Computed values

Task: estimate the DD-r2SCAN result for a platinum atom occupying a zinc lattice site (Pt_{Zn}) in wurtzite ZnO (in its lowest form at each charge) (remark: the spin is unsure; not checked against measurements).
Answer: lowest principal value of the elastic dipole tensor for q = +2, E_F = E_VBM (positive = expansive) 7.7 eV, intermediate principal value of the elastic dipole tensor (positive = expansive) for charge state +2, Fermi level at the VBM 15.1 eV and largest principal value of the elastic dipole tensor in charge state +2 with the Fermi level at the VBM (positive for lattice expansion) 15.1 eV

Q: What does r2SCAN meta-GGA give for an interstitial platinum atom (Pt_{i}) in A-La2O3 (in the lowest form on its migration path) (remark: a rival form or path lies close; not checked against measurements)?
A: The lowest principal value of the elastic dipole tensor for q = +2, E_F = E_VBM (positive = expansive) is 11.1 eV, the intermediate principal value of the elastic dipole tensor (positive = expansive) for charge state +2, Fermi level at the VBM is 11.9 eV and the largest principal value of the elastic dipole tensor in charge state +2 with the Fermi level at the VBM (positive for lattice expansion) is 25.5 eV.